gaseous GeMe3(NEtMe) by PBE0-D3(BJ) -> shortest Ge-C bond length (center to ligand) 1.945 Å, longest Ge-C bond length, centre to ligand 1.957 Å, d(Ge-N), centre to ligand 1.849 Å, IAO charge on the central Ge 1.10 e, Bader partial charge on the Ge centre 1.76 e
gaseous Ge(EtCp)2 by PBE0-D3(BJ) -> shortest Ge-C bond length (center to ligand) 2.330 Å, longest Ge-C bond length, centre to ligand 2.759 Å, IAO charge on the central Ge 0.57 e, Bader partial charge on the Ge centre 0.89 e
gaseous GeMe3(OiPr) by PBE0-D3(BJ) -> shortest Ge-C bond length (center to ligand) 1.935 Å, longest Ge-C bond length, centre to ligand 1.946 Å, d(Ge-O), centre to ligand 1.789 Å, IAO charge on the central Ge 1.21 e, Bader partial charge on the Ge centre 1.83 e
gaseous GeMe3(iBu) by PBE0-D3(BJ) -> shortest Ge-C bond length (center to ligand) 1.954 Å, longest Ge-C bond length, centre to ligand 1.965 Å, IAO charge on the central Ge 1.00 e, Bader partial charge on the Ge centre 1.60 e